DFT results

compound & symmetry & system & theory & result \\
\hline
trigonal Mg3Cu2Zn2P4 & P-3m1, trigonal & -0.8% uniaxial deformation along [11-20] & GGA-PBEsol & density of states within about 0.4 eV of the Fermi level 0.077 states/eV per atom; energy relative to the unstrained cell 0.464 meV/atom; uniaxial stress, positive in tension -1.056 GPa \\
monoclinic HfPtO4 & C2/m, monoclinic & - & MS-PBEl & hole mass (harmonic mean over directions) 1.689 m_e \\
rhombohedral AgI3 & R-3m, rhombohedral & - & HSE & volume 40.7 Å³/atom \\
tetragonal BaLaFeRuO6 & I-4, tetragonal & - & r²SCAN & volume 12.6 Å³/atom \\